First-principles data

According to G0W0 from r²SCAN + r²SCAN relaxation energies, Ca-site In in fluorite CaF2 (remark: the host's gap may be too narrow; not converged with the cell's size; not checked against measurements) has a (+/-) thermodynamic transition level above the valence band edge of 7.42 eV.
According to HISS, Hf-site Mg in monoclinic HfO2 (P2_1/c) (overall spin moment 1 μB when the defect charge is +1, 0 μB when it is 0) (remark: the same atoms are lower as another defect; this method missed its lab check) has a (+/0) thermodynamic transition level above the valence band edge of 1.18 eV and a (+/0) thermodynamic transition level below the conduction band edge of 5.40 eV.
According to r²SCAN with HSE06 band edges + a polaron self-interaction correction, Si-site Sr in alpha-Si3N4 (6c site, 4-fold coordinated by nitrogen, average site–N distance 1.74 Å) (remark: a charge may not be stable; the host's gap may be too narrow) has a (-/2-) thermodynamic transition level above the valence band edge of 3.17 eV and a (-/2-) thermodynamic transition level below the conduction band edge of 2.96 eV.
According to dielectric-dependent range-separated hybrid r²SCAN, iron substituting for tungsten next to one hydrogen adatom in free-standing monolayer 2H-WS2 (remark: such values missed their lab check) has a (+/0) thermodynamic transition level above the valence band edge of 0.76 eV, a (+/0) thermodynamic transition level below the conduction band edge of 2.17 eV, a CTL (+1/0) w.r.t. vacuum of -5.67 eV, a (0/-) thermodynamic transition level above the valence band edge of 1.77 eV, a (0/-) thermodynamic transition level below the conduction band edge of 1.16 eV and a CTL (0/-1) w.r.t. vacuum of -4.66 eV.
At the DD-RSH-CAM level, Ta-site B in B-Ta2O5 (C2/c) shows a (3+/+) thermodynamic transition level above the valence band edge of 1.90 eV and a (3+/+) thermodynamic transition level below the conduction band edge of 3.75 eV.
At the r²SCAN+rVV10 + spin-orbit coupling level, Cr_Mo in free-standing monolayer 2H-MoS2 (remark: such values missed their lab check) shows a (+/0) thermodynamic transition level above the valence band edge of -0.30 eV, a (+/0) thermodynamic transition level below the conduction band edge of 2.03 eV, a CTL (+1/0) w.r.t. vacuum of -6.43 eV, a (0/-) thermodynamic transition level above the valence band edge of 1.64 eV, a (0/-) thermodynamic transition level below the conduction band edge of 0.09 eV and a CTL (0/-1) w.r.t. vacuum of -4.48 eV.
According to DD-RSH-CAM, C-site Er in 4H-SiC (Wyckoff 2a site, 4-fold coordinated by Si, mean neighbour distance 1.89 Å) (remark: this method missed its lab check; 4f levels left out) has a (+/-) thermodynamic transition level above the valence band edge of 2.66 eV and a (+/-) thermodynamic transition level below the conduction band edge of 0.67 eV.
According to rev-vdW-DF2, Hf vacancy in freestanding monolayer 1T-HfSe2 (remark: such values missed their lab check) has a (0/2-) thermodynamic transition level above the valence band edge of 0.49 eV, a (0/2-) thermodynamic transition level below the conduction band edge of 0.08 eV and a CTL (0/-2) w.r.t. vacuum of -5.20 eV.
According to DD-RSH-CAM, C on F's site in rhombohedral YOF (R-3m) (remark: an unsure finite-size correction; the host's gap may be too wide) has a (5+/3+) thermodynamic transition level above the valence band edge of 4.00 eV and a (5+/3+) thermodynamic transition level below the conduction band edge of 4.52 eV.
According to G0W0 from r²SCAN + r²SCAN relaxation energies, interstitial Ti in ordered Hf0.5Zr0.5O2 (Cmmm) (remark: a lower state may be missing; less sure for a partly filled d or f shell; an unsure finite-size correction; the host's gap may be too narrow; not converged with the cell's size; not checked against measurements) has a (4+/3+) thermodynamic transition level above the valence band edge of 2.98 eV.
At the HISS level, Zr-site Re in monoclinic ZrO2 (overall spin moment 1 μB when the defect charge is -4, 0 μB when it is -5) (remark: one charge is never the lowest (negative U); an unsure charge correction; this method missed its lab check) shows a (4-/5-) thermodynamic transition level above the valence band edge of 5.66 eV and a (4-/5-) thermodynamic transition level below the conduction band edge of 0.48 eV.
According to r²SCAN+rVV10, a vacancy of B beside a vacancy of N in free-standing monolayer h-BN (remark: an unsure charge correction; such values missed their lab check) has a (-/2-) thermodynamic transition level above the valence band edge of 5.85 eV and a CTL (-1/-2) w.r.t. vacuum of -0.19 eV.
At the rev-vdW-DF2 level, (CH)_S defect in isolated 1L 1T-SnS2 (remark: one charge is never the lowest in HSE06 (negative U); such values missed their lab check) shows a (+/0) thermodynamic transition level above the valence band edge of 0.85 eV, a (+/0) thermodynamic transition level below the conduction band edge of 0.64 eV, a CTL (+1/0) w.r.t. vacuum of -6.10 eV, a (0/-) thermodynamic transition level above the valence band edge of 0.60 eV, a (0/-) thermodynamic transition level below the conduction band edge of 0.89 eV and a CTL (0/-1) w.r.t. vacuum of -6.35 eV.
At the hybrid DFT (HSE06) level, O-site As in α-quartz SiO2 (P3_221) (lowest-energy configuration for each charge state) (remark: the spin is unsure; not checked against measurements) shows a (+/0) thermodynamic transition level above the valence band edge of 2.51 eV, a pressure coefficient of the (+1/0) charge transition level with respect to the valence band edge of 91 meV/GPa and a pressure coefficient of EC − ε(+1/0) of 14 meV/GPa.
At the DD-r²SCAN level, Ga-site Re in GaN (lowest-energy configuration for each charge state) (remark: not checked against measurements) shows a (+/0) thermodynamic transition level above the valence band edge of 3.12 eV, a pressure coefficient of the (+1/0) charge transition level with respect to the valence band edge of 1 meV/GPa and a pressure coefficient of EC − ε(+1/0) of 37 meV/GPa.
Experiment gives Si (Fd-3m) a defect level above the valence band of 0.12 eV (single crystal, for Pd, double donor, substitutional, DLTS). According to DD-r²SCAN, substitutional Pd in Si (overall spin moment 0 μB when the defect charge is +2, 1 μB when it is +1) has a (2+/+) thermodynamic transition level above the valence band edge of 0.04 eV and a (2+/+) thermodynamic transition level below the conduction band edge of 1.11 eV.